Simulation summary

With PBEsol, we obtain for orthorhombic KRbTiCl5 (Pmm2) (2/2 SL) an average DOS within approximately ±0.4 eV of the Fermi level of 0.354 states/eV per atom, a DOS spin polarization near E_F of 92.82 % and a maximum atom-resolved spin moment of 0.731 Bohr magnetons.
With OFR2, we obtain for orthorhombic Au2Al (Pnma) an average DOS within approximately ±0.4 eV of the Fermi level of 0.207 states/eV per atom.
Calculations on TaSi2 (Pnma) with TM yield an average DOS within approximately ±0.4 eV of the Fermi level of 0.413 states/eV per atom.
With r2SCAN, we obtain for hexagonal MgPtAl (P6_3/mmc) an average DOS within approximately ±0.4 eV of the Fermi level of 0.292 states/eV per atom.
Calculations on D019 Ti3Sn (P63/mmc) with WC yield an average DOS within approximately ±0.4 eV of the Fermi level of 1.254 states/eV per atom.
With HSE06, we obtain for tetragonal PbZr3 (I4/mmm) an average DOS within approximately ±0.4 eV of the Fermi level of 0.742 states/eV per atom.
Calculations on Co6AlGa (P4/mmm) (1 + 1 superlattice) with MS-PBEl yield an average DOS within approximately ±0.4 eV of the Fermi level of 0.558 states/eV per atom, a DOS spin polarization near E_F of -35.82 % and a maximum atom-resolved spin moment of 1.592 Bohr magnetons.
Calculations on monoclinic ordered Hf0.5Ti0.5Te2 (C2/m) with vdW-DF2 yield an average DOS within approximately ±0.4 eV of the Fermi level of 0.459 states/eV per atom.
With SOGGA, we obtain for cubic MnRhCoGa (F-43m) an average DOS within approximately ±0.4 eV of the Fermi level of 0.612 states/eV per atom, a DOS spin polarization near E_F of 66.26 % and a maximum atom-resolved spin moment of 3.017 Bohr magnetons.
Calculations on Ba2Au2GaSn (Pmc21) (1 + 1 superlattice) with vdW-DF-cx yield an average DOS within approximately ±0.4 eV of the Fermi level of 0.602 states/eV per atom.
With r2SCAN, we obtain for rhombohedral TiNi2Al2 (R3m) an average DOS within approximately ±0.4 eV of the Fermi level of 0.736 states/eV per atom.
Calculations on monoclinic TiVB2 (C2/m) (2/2 SL) with r2SCAN yield an average DOS within approximately ±0.4 eV of the Fermi level of 0.442 states/eV per atom.
Calculations on trigonal ScTlCu2O4 (P-3m1) (1/1 SL) with mTASK yield an average DOS within approximately ±0.4 eV of the Fermi level of 0.355 states/eV per atom.
Calculations on tetragonal BaAg2SbAs (P4/mmm) (2/2 SL) with PBEsol yield an average DOS within approximately ±0.4 eV of the Fermi level of 0.357 states/eV per atom.
Calculations on trigonal ordered Ta0.5Nb0.5Te2 (P3m1) (4/4 SL) with rVV10 yield an average DOS within approximately ±0.4 eV of the Fermi level of 0.776 states/eV per atom.
With r2SCAN, we obtain for tetragonal Mg4CoCu3 (P4/mmm) an average DOS within approximately ±0.4 eV of the Fermi level of 0.348 states/eV per atom, a DOS spin polarization near E_F of -10.97 %, a maximum atom-resolved spin moment of 1.574 Bohr magnetons and a μ_orb of the most magnetic element of 0.077 Bohr magnetons.